Relaxed structures from a DFT study of these cases:
- C on Si's site with added H near the interface of nitrided SiO2 on the polar faces of 4H-SiC
- C on Si's site near the interface of nitrided SiO2 on the polar faces of 4H-SiC

They can include metastable forms and reference structures, such as a clean host or a free molecule. Learned potentials proposed many of the starting structures, and made any amorphous part.

A periodic cell (C84H4N13O62Si121, charge +1), relaxed in r2SCAN:
284
Lattice="11.0972 0 0 -0.4268 11.089 0 -0.4669 -0.38 26.8402" pbc="T T T"
C 7.984 0.697 0.55
C 2.028 2.057 0.711
C 3.288 7.287 0.7
C 0.209 7.943 0.69
C 10.128 2.936 0.798
C 6.342 6.51 0.761
N 5.004 1.372 0.929
C 1.214 5.054 0.866
N 8.374 8.781 0.892
N 5.405 9.56 0.872
N 2.449 10.244 0.944
N 10.542 10.966 0.9
N 7.094 3.602 0.977
N 4.193 4.279 0.976
N 9.249 5.819 1.012
Si 9.728 1.131 1.309
Si 5.028 7.848 1.286
Si 1.994 8.546 1.336
Si 10.046 9.284 1.296
Si 7.103 10.001 1.257
Si 1.576 0.321 1.358
Si 6.679 1.897 1.356
Si 3.757 2.584 1.364
Si 0.763 3.328 1.425
Si 8.776 4.131 1.434
Si 5.842 4.771 1.439
Si 2.944 5.51 1.427
Si 8.049 7.071 1.408
Si 4.138 10.752 1.364
Si -0.159 6.245 1.469
C 9.683 1.127 3.216
C 6.708 1.85 3.249
C 4.993 7.766 3.205
C 1.992 8.491 3.235
C 10.125 9.232 3.213
C 7.128 10.021 3.19
C 1.577 0.373 3.251
C 3.711 2.585 3.263
C 0.745 3.328 3.295
C 8.83 4.081 3.304
C 5.855 4.822 3.308
C 2.881 5.557 3.298
C -0.12 6.28 3.322
C 7.979 7.05 3.285
C 4.141 10.726 3.254
Si 8.837 10.48 3.845
Si 6.276 0.133 3.879
Si 3.286 0.863 3.892
Si 0.299 1.598 3.884
Si 8.406 2.346 3.89
Si 5.424 3.083 3.901
Si 2.452 3.822 3.915
Si 10.546 4.553 3.924
Si 7.556 5.322 3.925
Si 4.582 6.056 3.908
Si 1.59 6.779 3.909
Si 9.69 7.531 3.907
Si 6.698 8.29 3.863
Si 3.71 8.999 3.865
Si 0.721 9.732 3.872
C 6.276 0.129 5.785
C 3.289 0.865 5.79
C 0.299 1.599 5.781
C 8.411 2.343 5.787
C 5.429 3.085 5.795
C 2.446 3.826 5.804
C 10.548 4.559 5.808
C 7.555 5.316 5.811
C 4.577 6.054 5.801
C 1.586 6.781 5.804
C 9.687 7.527 5.798
C 6.693 8.273 5.777
C 3.71 8.995 5.777
C 0.726 9.728 5.774
C 8.835 10.472 5.757
Si 1.581 0.362 6.394
Si 9.689 1.102 6.391
Si 6.705 1.851 6.414
Si 3.724 2.591 6.412
Si 0.735 3.325 6.41
Si 8.832 4.074 6.407
Si 5.849 4.815 6.422
Si 2.873 5.555 6.42
Si -0.129 6.293 6.41
Si 7.977 7.042 6.418
Si 4.991 7.775 6.418
Si 2.007 8.505 6.417
Si 10.117 9.249 6.405
Si 7.129 9.99 6.404
Si 4.141 10.721 6.409
C 1.584 0.355 8.279
C 9.689 1.096 8.276
C 6.705 1.854 8.31
C 3.728 2.594 8.299
C 0.735 3.324 8.301
C 8.826 4.079 8.286
C 5.844 4.812 8.319
C 2.873 5.554 8.31
C -0.134 6.295 8.295
C 7.979 7.037 8.322
C 4.987 7.769 8.32
C 2.003 8.503 8.321
C 10.12 9.251 8.306
C 7.129 9.985 8.307
C 4.14 10.719 8.312
Si -0.116 -0.115 8.925
Si 7.985 0.622 8.93
Si 4.995 1.359 8.937
Si 2.032 2.063 8.896
Si 10.093 2.828 8.869
Si 7.128 3.584 8.936
Si 1.159 5.08 8.9
Si 9.265 5.794 8.931
Si 6.268 6.537 8.944
Si 0.291 8.011 8.941
Si 8.418 8.766 8.94
Si 5.421 9.487 8.943
Si 2.43 10.227 8.945
Si 4.139 4.316 8.954
Si 3.279 7.274 8.963
C 10.085 2.825 10.726
C -0.109 -0.107 10.835
C 7.988 0.627 10.834
C 4.991 1.361 10.838
C 2.038 2.04 10.768
C 7.134 3.589 10.838
C 1.158 5.084 10.775
C 9.268 5.79 10.844
C 6.268 6.537 10.849
C 4.138 4.315 10.874
C 3.261 7.269 10.891
C 0.279 8.001 10.857
C 8.429 8.774 10.852
C 5.418 9.477 10.851
C 2.427 10.219 10.858
Si 0.73 3.306 11.173
Si 9.709 1.132 11.432
Si 6.697 1.864 11.443
Si 8.861 4.05 11.44
Si 7.986 7.041 11.426
Si 7.127 9.995 11.449
Si 1.584 0.352 11.517
Si 3.693 2.58 11.476
Si 5.858 4.81 11.483
Si 2.838 5.531 11.502
Si -0.124 6.261 11.484
Si 4.975 7.747 11.486
Si 1.962 8.511 11.495
Si 10.149 9.279 11.473
Si 4.142 10.723 11.454
C 0.737 3.266 12.903
C 9.725 1.159 13.338
C 6.681 1.874 13.318
C 8.002 7.068 13.305
C 7.147 9.998 13.344
C 4.153 10.711 13.345
C 3.654 2.567 13.396
C 8.899 4.036 13.37
C 5.895 4.822 13.408
C 2.807 5.51 13.444
C 4.931 7.723 13.415
C 1.843 8.597 13.41
C 10.288 9.33 13.428
C -0.131 6.225 13.484
C 1.55 0.207 13.55
Si 0.362 1.757 13.935
Si 8.402 2.342 13.93
Si 2.202 3.712 13.919
Si -0.377 4.328 13.926
Si 7.662 5.319 13.924
Si 9.714 7.582 13.884
Si 6.669 8.27 13.931
Si 3.651 9.018 13.911
Si 8.862 10.554 13.944
Si 6.268 0.153 13.955
Si 3.304 0.814 14.04
Si 5.407 3.103 14.005
C 0.7 9.683 13.997
Si 4.538 5.957 14.068
Si 1.557 6.766 14.086
C 0.722 3.256 15.227
H 6.709 8.259 15.428
O 7.965 5.467 15.547
O 3.526 8.991 15.54
N 0.703 9.45 15.542
O 8.406 2.164 15.57
O 8.559 10.696 15.589
N 6.306 0.395 15.704
O 3.64 0.929 15.658
O 4.556 5.678 15.71
N 9.364 7.875 15.686
H 8.448 8.349 15.694
N 5.37 3.089 15.768
N 1.681 6.863 15.856
Si 7.927 0.737 16.204
Si 2.122 8.546 16.194
Si 5.051 1.448 16.318
H 0.704 3.24 16.317
Si 8.99 6.283 16.471
O 10.416 5.533 16.622
Si -0.569 8.937 16.617
Si 5.025 4.492 16.744
Si 0.658 6.349 17.153
O 0.006 7.78 17.595
O 6.16 5.176 17.699
O 2.399 8.737 17.746
O 7.93 0.863 17.779
O 8.251 6.774 17.776
O 9.88 9.851 17.763
O 4.886 1.518 17.933
O 3.943 3.953 17.86
Si 6.885 6.341 18.546
O 1.157 5.758 18.584
O 6 7.687 18.679
Si 4.028 2.62 18.797
O 0.308 0.756 18.89
O 2.53 2.088 19.077
Si 10.056 10.55 19.225
Si 7.634 0.381 19.288
Si 2.429 8.973 19.334
O 6.028 10.35 19.317
O 2.121 10.545 19.53
Si 1.727 0.848 19.683
Si 5.527 8.846 19.718
O 8.584 10.797 19.76
O 7.451 5.795 19.943
O 3.93 8.752 19.856
Si 0.681 6.444 20.027
O 1.4 7.917 20.027
O 7.463 1.733 20.146
O 10.143 6.244 20.098
O 4.715 2.839 20.23
O -0.342 9.86 20.547
Si 8.827 5.52 20.763
O 8.972 3.894 20.865
O 6.154 8.459 21.146
O 1.357 0.946 21.268
Si 7.971 2.704 21.356
O 1.211 5.735 21.379
Si 5.182 2.628 21.764
O 6.609 3.382 21.933
Si 0.208 10.686 21.863
O 7.564 10.432 22.135
O 5.472 1.078 22.158
O 8.588 6.138 22.221
O 8.711 1.817 22.494
Si 6.577 9.211 22.501
O 10.501 -0.049 22.816
O 4.027 3.128 22.759
O 1.287 9.909 22.788
Si 8.954 0.297 23.009
Si 1.311 5.807 22.993
O 5.3 9.817 23.274
O 7.335 8.164 23.421
Si 5.28 0.253 23.542
O 1.861 4.385 23.49
Si 7.735 6.614 23.492
O 2.357 6.947 23.451
O 6.405 5.706 23.668
O -0.085 6.121 23.732
O 3.714 0.257 23.848
Si 3.197 3.672 24.027
Si 2.05 10.371 24.153
O 8.578 -0.015 24.567
O 4.605 7.326 24.7
O 6.122 0.886 24.793
O 4.198 4.693 24.782
Si 5.305 5.866 24.833
O 8.647 6.554 24.802
Si 3.009 7.542 24.797
O 2.604 9.082 24.93
O 1.51 0.139 25.114
O 2.638 2.553 25.055
Si 10.132 6.051 25.092
O -0.056 2.16 25.203
O 8.272 2.354 25.342
Si 7.587 0.862 25.52
O 9.971 4.468 25.455
Si 1.424 1.66 25.673
Si 9.732 2.909 25.818
O 2.532 6.717 26.12
O -0.281 7.138 26.12
O 6.139 5.858 26.211
H 0.791 4.681 26.616

A periodic cell (C84H4N13O62Si121, charge +1), relaxed in r2SCAN:
284
Lattice="11.0972 0 0 -0.4268 11.089 0 -0.4669 -0.38 26.8402" pbc="T T T"
C 7.988 0.696 0.55
C 2.03 2.055 0.712
C 3.29 7.286 0.7
C 0.212 7.942 0.692
C 10.131 2.935 0.801
C 6.344 6.509 0.759
N 5.007 1.37 0.93
C 1.218 5.052 0.868
N 8.377 8.778 0.893
N 5.408 9.559 0.872
N 2.452 10.242 0.944
N 10.545 10.964 0.901
N 7.097 3.6 0.978
N 4.196 4.277 0.976
N 9.252 5.817 1.012
Si 9.732 1.129 1.311
Si 5.031 7.846 1.286
Si 1.996 8.544 1.339
Si 10.048 9.281 1.299
Si 7.106 10 1.258
Si 1.579 0.318 1.36
Si 6.682 1.895 1.357
Si 3.76 2.582 1.365
Si 0.767 3.326 1.428
Si 8.778 4.128 1.437
Si 5.844 4.769 1.44
Si 2.947 5.508 1.428
Si 8.051 7.069 1.409
Si 4.141 10.75 1.365
Si -0.156 6.242 1.471
C 9.685 1.125 3.218
C 6.711 1.847 3.25
C 4.996 7.763 3.205
C 1.995 8.488 3.236
C 10.128 9.23 3.215
C 7.131 10.019 3.191
C 1.58 0.37 3.253
C 3.714 2.583 3.264
C 0.748 3.325 3.297
C 8.833 4.079 3.306
C 5.857 4.819 3.309
C 2.885 5.555 3.299
C -0.117 6.278 3.324
C 7.982 7.048 3.286
C 4.144 10.724 3.255
Si 8.84 10.477 3.848
Si 6.279 0.13 3.881
Si 3.289 0.86 3.893
Si 0.302 1.595 3.886
Si 8.409 2.343 3.893
Si 5.428 3.08 3.903
Si 2.455 3.82 3.916
Si 10.549 4.551 3.926
Si 7.558 5.319 3.927
Si 4.585 6.053 3.91
Si 1.593 6.777 3.911
Si 9.692 7.528 3.909
Si 6.701 8.288 3.864
Si 3.713 8.996 3.866
Si 0.724 9.73 3.874
C 6.279 0.125 5.788
C 3.293 0.861 5.792
C 0.302 1.595 5.782
C 8.414 2.339 5.79
C 5.433 3.081 5.796
C 2.449 3.823 5.805
C 10.551 4.555 5.809
C 7.559 5.313 5.812
C 4.581 6.051 5.802
C 1.589 6.778 5.805
C 9.69 7.524 5.8
C 6.696 8.27 5.779
C 3.713 8.992 5.779
C 0.729 9.724 5.776
C 8.838 10.468 5.759
Si 1.584 0.358 6.396
Si 9.691 1.098 6.393
Si 6.709 1.847 6.417
Si 3.728 2.588 6.414
Si 0.738 3.321 6.411
Si 8.835 4.071 6.409
Si 5.853 4.811 6.424
Si 2.877 5.551 6.421
Si -0.126 6.29 6.412
Si 7.98 7.038 6.421
Si 4.995 7.772 6.42
Si 2.01 8.501 6.419
Si 10.12 9.245 6.408
Si 7.132 9.986 6.407
Si 4.144 10.717 6.411
C 1.587 0.35 8.281
C 9.691 1.091 8.279
C 6.708 1.849 8.313
C 3.732 2.589 8.3
C 0.738 3.319 8.3
C 8.829 4.074 8.288
C 5.848 4.808 8.32
C 2.877 5.549 8.31
C -0.131 6.291 8.296
C 7.982 7.034 8.324
C 4.991 7.765 8.323
C 2.007 8.499 8.323
C 10.123 9.246 8.308
C 7.133 9.98 8.311
C 4.144 10.714 8.316
Si -0.114 -0.119 8.929
Si 7.989 0.616 8.935
Si 4.999 1.354 8.939
Si 2.035 2.059 8.896
Si 10.095 2.823 8.872
Si 7.132 3.579 8.938
Si 1.162 5.074 8.899
Si 9.268 5.79 8.934
Si 6.272 6.534 8.948
Si 0.294 8.006 8.944
Si 8.422 8.761 8.946
Si 5.426 9.483 8.947
Si 2.432 10.222 8.947
Si 4.144 4.311 8.954
Si 3.283 7.27 8.963
C 10.086 2.82 10.728
C -0.106 -0.112 10.837
C 7.991 0.62 10.841
C 4.994 1.355 10.843
C 2.042 2.036 10.769
C 7.137 3.583 10.841
C 1.161 5.077 10.77
C 9.269 5.785 10.844
C 4.143 4.308 10.872
C 6.272 6.533 10.853
C 3.267 7.265 10.892
C 0.282 7.996 10.859
C 8.434 8.769 10.857
C 5.424 9.472 10.858
C 2.43 10.214 10.863
Si 0.732 3.302 11.173
Si 9.713 1.127 11.439
Si 6.701 1.858 11.446
Si 8.864 4.047 11.444
Si 7.992 7.036 11.439
Si 1.585 0.351 11.517
Si 3.695 2.576 11.476
Si 5.862 4.805 11.485
Si 2.841 5.522 11.495
Si -0.122 6.253 11.488
Si 4.982 7.741 11.49
Si 1.962 8.503 11.491
Si 10.153 9.273 11.484
Si 7.136 9.986 11.462
Si 4.147 10.717 11.452
C 0.739 3.26 12.904
C 9.726 1.153 13.345
C 6.682 1.867 13.323
C 8.008 7.061 13.307
C 3.657 2.563 13.4
C 8.897 4.032 13.373
C 5.896 4.818 13.406
C 2.814 5.501 13.43
C 4.935 7.721 13.431
C 1.847 8.593 13.425
C 10.297 9.329 13.424
C 7.156 9.99 13.36
C 4.155 10.702 13.357
C 1.554 0.21 13.549
C -0.127 6.219 13.455
Si 3.641 9.004 13.848
Si 0.359 1.758 13.938
Si 8.405 2.339 13.935
Si 2.201 3.711 13.917
Si -0.378 4.335 13.915
Si 7.665 5.322 13.934
Si 9.715 7.582 13.942
Si 6.282 0.145 13.955
Si 3.302 0.816 14.039
Si 5.41 3.102 14.003
Si 6.699 8.258 13.974
C 0.7 9.697 13.999
Si 8.875 10.538 13.96
Si 4.538 5.945 14.062
Si 1.554 6.744 14.069
C 0.721 3.27 15.229
H 6.682 8.245 15.461
N 0.665 9.478 15.532
O 8.387 2.16 15.576
O 7.949 5.464 15.554
N 9.457 7.816 15.647
O 3.402 8.968 15.552
O 8.598 10.714 15.605
N 6.305 0.368 15.715
O 3.656 0.904 15.659
O 4.549 5.675 15.707
N 5.374 3.088 15.767
N 1.674 6.788 15.832
Si 7.94 0.725 16.211
H 4.08 9.222 16.198
Si 5.062 1.454 16.315
H 0.703 3.257 16.319
Si 1.874 8.457 16.35
Si 8.934 6.386 16.437
Si 10.408 8.929 16.527
Si 5.022 4.494 16.744
O 10.328 5.573 16.766
Si 0.626 6.316 17.137
O 0.311 7.942 17.461
O 6.138 5.191 17.708
O 8.181 6.866 17.75
O 2.67 8.681 17.745
O 7.925 0.85 17.785
O 3.933 3.944 17.849
O 9.79 9.706 17.8
O 4.886 1.51 17.928
Si 6.856 6.378 18.535
O 1.138 5.776 18.58
O 5.913 7.69 18.701
O 0.279 0.674 18.809
Si 3.999 2.604 18.777
O 2.494 2.06 18.993
Si 10.024 10.483 19.208
Si 7.632 0.382 19.298
Si 2.477 8.956 19.337
O 6.02 10.353 19.335
O 2.098 10.518 19.424
Si 1.697 0.813 19.596
Si 5.527 8.854 19.769
O 8.577 10.8 19.779
O 7.445 5.837 19.926
Si 0.677 6.452 20.027
O 1.413 7.917 19.993
O 3.934 8.803 19.995
O 7.458 1.745 20.139
O 10.137 6.28 20.09
O 4.652 2.806 20.227
O -0.354 9.829 20.54
Si 8.812 5.554 20.75
O 8.949 3.927 20.855
O 1.35 0.927 21.185
O 6.217 8.455 21.161
Si 7.953 2.73 21.344
O 1.204 5.747 21.378
Si 5.158 2.623 21.753
Si 0.202 10.692 21.831
O 6.577 3.399 21.898
O 5.475 1.08 22.156
O 8.58 6.172 22.211
O 7.567 10.458 22.15
O 8.692 1.853 22.492
Si 6.601 9.224 22.52
O 10.507 0.001 22.782
O 4.015 3.12 22.76
O 1.283 9.933 22.768
Si 8.961 0.336 23.005
Si 1.307 5.811 22.995
O 5.302 9.817 23.266
O 2.357 6.946 23.45
Si 5.285 0.253 23.539
O 1.855 4.385 23.483
Si 7.737 6.631 23.495
O 7.356 8.188 23.456
O 6.401 5.73 23.659
O -0.089 6.126 23.731
O 3.718 0.259 23.846
Si 3.191 3.676 24.026
Si 2.046 10.38 24.141
O 8.605 0.014 24.566
O 4.602 7.336 24.704
O 6.132 0.88 24.788
O 4.195 4.703 24.77
Si 5.302 5.876 24.829
O 8.646 6.539 24.805
Si 3.005 7.548 24.797
O 2.59 9.086 24.915
O 1.508 0.145 25.106
O 2.634 2.561 25.058
Si 10.133 6.05 25.096
O -0.059 2.159 25.205
O 8.267 2.369 25.35
Si 7.595 0.869 25.521
O 9.983 4.469 25.459
Si 1.423 1.662 25.674
Si 9.733 2.911 25.823
O 2.529 6.724 26.12
O -0.281 7.141 26.121
O 6.135 5.859 26.208
H 0.794 4.678 26.618

A periodic cell (C84H4N13O62Si121, charge +1), relaxed in r2SCAN:
284
Lattice="11.0972 0 0 -0.4268 11.089 0 -0.4669 -0.38 26.8402" pbc="T T T"
C 7.984 0.69 0.547
C 2.028 2.05 0.705
C 3.287 7.286 0.701
C 0.208 7.94 0.692
C 10.127 2.932 0.795
C 6.342 6.509 0.76
N 5.005 1.368 0.928
C 1.214 5.05 0.864
N 8.374 8.777 0.894
N 5.405 9.557 0.873
N 2.45 10.24 0.942
N 10.543 10.962 0.899
N 7.095 3.599 0.975
N 4.194 4.276 0.975
N 9.249 5.816 1.013
Si 9.728 1.127 1.308
Si 5.028 7.845 1.287
Si 1.994 8.543 1.339
Si 10.046 9.28 1.299
Si 7.103 9.997 1.259
Si 1.577 0.316 1.358
Si 6.68 1.893 1.355
Si 3.757 2.58 1.362
Si 0.764 3.323 1.422
Si 8.776 4.128 1.435
Si 5.842 4.769 1.438
Si 2.945 5.507 1.426
Si 8.049 7.068 1.411
Si 4.139 10.749 1.365
Si -0.159 6.241 1.47
C 9.683 1.124 3.216
C 6.71 1.847 3.248
C 4.994 7.763 3.206
C 1.993 8.489 3.237
C 10.126 9.23 3.216
C 7.129 10.019 3.192
C 1.579 0.37 3.252
C 3.712 2.582 3.262
C 0.746 3.324 3.293
C 8.832 4.078 3.305
C 5.856 4.819 3.308
C 2.883 5.555 3.297
C -0.119 6.277 3.323
C 7.98 7.048 3.288
C 4.142 10.724 3.255
Si 8.838 10.477 3.848
Si 6.277 0.13 3.881
Si 3.287 0.86 3.893
Si 0.3 1.595 3.885
Si 8.407 2.343 3.892
Si 5.426 3.08 3.901
Si 2.454 3.82 3.914
Si 10.548 4.55 3.925
Si 7.557 5.319 3.927
Si 4.583 6.053 3.909
Si 1.592 6.777 3.911
Si 9.691 7.528 3.909
Si 6.699 8.288 3.866
Si 3.711 8.996 3.867
Si 0.722 9.73 3.875
C 6.278 0.127 5.788
C 3.292 0.863 5.793
C 0.301 1.596 5.782
C 8.413 2.34 5.789
C 5.432 3.082 5.796
C 2.448 3.824 5.804
C 10.55 4.556 5.809
C 7.558 5.314 5.813
C 4.58 6.053 5.802
C 1.589 6.779 5.805
C 9.69 7.525 5.801
C 6.695 8.272 5.78
C 3.712 8.993 5.78
C 0.728 9.726 5.777
C 8.837 10.469 5.76
Si 1.583 0.359 6.396
Si 9.691 1.099 6.394
Si 6.708 1.849 6.417
Si 3.727 2.59 6.414
Si 0.737 3.323 6.411
Si 8.835 4.072 6.409
Si 5.852 4.813 6.424
Si 2.876 5.553 6.421
Si -0.126 6.291 6.412
Si 7.98 7.041 6.422
Si 4.994 7.774 6.423
Si 2.009 8.502 6.42
Si 10.119 9.247 6.41
Si 7.131 9.988 6.409
Si 4.144 10.718 6.413
C 1.586 0.352 8.282
C 9.691 1.093 8.281
C 6.708 1.852 8.315
C 3.731 2.592 8.3
C 0.738 3.321 8.301
C 8.83 4.077 8.289
C 5.847 4.811 8.32
C 2.877 5.553 8.31
C -0.129 6.294 8.296
C 7.983 7.038 8.325
C 4.991 7.769 8.325
C 2.007 8.501 8.325
C 10.123 9.249 8.312
C 7.133 9.984 8.314
C 4.144 10.716 8.318
Si -0.114 -0.116 8.93
Si 7.989 0.619 8.938
Si 4.998 1.357 8.94
Si 2.035 2.061 8.896
Si 10.096 2.825 8.873
Si 7.131 3.583 8.938
Si 1.164 5.077 8.9
Si 9.27 5.794 8.933
Si 6.272 6.536 8.949
Si 0.295 8.009 8.947
Si 8.421 8.765 8.95
Si 2.433 10.224 8.949
Si 4.143 4.315 8.957
Si 3.284 7.272 8.967
Si 5.427 9.486 8.953
C 10.088 2.821 10.732
C -0.108 -0.108 10.842
C 7.991 0.625 10.849
C 4.993 1.359 10.84
C 2.042 2.038 10.768
C 7.137 3.589 10.839
C 1.165 5.08 10.772
C 9.274 5.792 10.84
C 4.142 4.315 10.877
C 6.274 6.536 10.85
C 3.269 7.269 10.894
C 0.284 8 10.863
C 8.433 8.775 10.866
C 5.427 9.478 10.868
C 2.431 10.217 10.862
Si 0.736 3.305 11.173
Si 9.712 1.13 11.442
Si 6.696 1.867 11.443
Si 8.866 4.056 11.434
Si 7.991 7.038 11.438
Si 1.587 0.35 11.518
Si 3.696 2.58 11.474
Si 5.862 4.812 11.488
Si 2.841 5.53 11.505
Si -0.117 6.256 11.489
Si 4.985 7.744 11.499
Si 1.969 8.506 11.501
Si 10.155 9.275 11.483
Si 7.136 9.993 11.475
Si 4.145 10.722 11.459
C 0.741 3.261 12.903
C 6.678 1.88 13.32
C 8.01 7.065 13.304
C 9.722 1.157 13.375
C 3.654 2.566 13.393
C 8.904 4.043 13.354
C 5.898 4.825 13.413
C 2.813 5.511 13.449
C 4.948 7.726 13.418
C 1.854 8.592 13.414
C 10.304 9.327 13.444
C 7.159 10.003 13.399
C 4.152 10.711 13.353
C 1.552 0.206 13.544
C -0.121 6.218 13.454
Si 0.374 1.762 13.943
Si 8.394 2.368 13.91
Si 2.205 3.716 13.918
Si -0.371 4.337 13.916
Si 7.672 5.327 13.933
Si 9.718 7.569 13.933
Si 3.663 9.007 13.916
Si 8.884 10.536 13.934
Si 6.257 0.164 13.956
Si 3.292 0.815 14.03
Si 5.397 3.114 14.004
Si 6.695 8.249 13.991
C 0.721 9.675 14.005
Si 4.543 5.966 14.07
Si 1.551 6.759 14.095
C 0.727 3.264 15.228
O 7.992 5.452 15.545
H 6.703 8.224 15.473
O 3.55 8.973 15.545
N 0.742 9.459 15.547
O 8.355 2.257 15.565
N 9.499 7.796 15.633
N 6.242 0.442 15.71
O 3.577 0.935 15.659
O 4.551 5.699 15.715
O 8.505 10.818 15.697
N 5.327 3.104 15.771
N 1.663 6.861 15.873
Si 7.782 0.914 16.24
Si 2.146 8.537 16.206
Si 4.967 1.48 16.319
H 0.71 3.256 16.317
Si 9.011 6.341 16.431
Si -0.538 8.786 16.534
H 9.017 10.469 16.518
O 10.403 5.508 16.708
Si 5.012 4.517 16.751
Si 0.646 6.332 17.186
O 9.817 9.836 17.586
O 6.164 5.179 17.695
O 8.257 6.804 17.749
O 0.049 7.794 17.669
O 7.859 0.975 17.805
O 2.441 8.736 17.757
O 4.838 1.532 17.934
O 3.931 3.979 17.873
Si 6.91 6.355 18.517
O 1.188 5.748 18.608
O 0.348 0.664 18.746
O 6.002 7.689 18.664
Si 4.001 2.644 18.807
O 2.504 2.099 19.073
Si 10.059 10.498 19.112
Si 7.617 0.395 19.302
Si 2.452 8.962 19.346
O 6.025 10.358 19.311
O 2.147 10.539 19.549
Si 1.718 0.824 19.626
O 8.59 10.778 19.634
Si 5.541 8.84 19.709
O 7.471 5.805 19.919
O 3.95 8.752 19.88
Si 0.703 6.438 20.04
O 10.162 6.255 20.11
O 1.435 7.908 20.055
O 7.488 1.719 20.195
O 4.703 2.845 20.236
O -0.364 9.818 20.451
Si 8.835 5.537 20.755
O 8.976 3.909 20.878
O 6.189 8.454 21.128
O 1.252 0.939 21.183
Si 7.984 2.722 21.385
O 1.218 5.715 21.39
Si 5.181 2.637 21.768
Si 0.17 10.653 21.787
O 6.61 3.389 21.943
O 7.535 10.472 22.091
O 5.473 1.086 22.155
O 8.581 6.159 22.211
O 8.736 1.835 22.516
Si 6.582 9.225 22.479
O 1.276 9.924 22.721
O 10.467 -0.117 22.754
O 4.028 3.135 22.765
Si 8.944 0.297 22.992
Si 1.31 5.795 23.002
O 5.294 9.813 23.246
O 7.364 8.202 23.409
Si 5.274 0.247 23.529
O 1.854 4.374 23.51
Si 7.736 6.643 23.482
O 2.361 6.931 23.451
O 6.395 5.752 23.657
O -0.088 6.116 23.736
O 3.704 0.25 23.815
Si 3.201 3.676 24.038
Si 2.026 10.376 24.104
O 8.572 -0.027 24.546
O 4.595 7.347 24.716
O 6.116 0.866 24.787
O 4.2 4.709 24.78
Si 5.302 5.889 24.833
O 8.643 6.565 24.796
Si 2.996 7.55 24.795
O 2.564 9.086 24.89
O 1.492 0.147 25.069
O 2.652 2.548 25.063
Si 10.123 6.05 25.093
O -0.054 2.17 25.199
O 8.271 2.339 25.34
Si 7.585 0.848 25.513
O 9.951 4.468 25.453
Si 1.425 1.657 25.663
Si 9.727 2.906 25.816
O 2.519 6.733 26.122
O -0.287 7.135 26.123
O 6.14 5.869 26.208
H 0.788 4.68 26.613
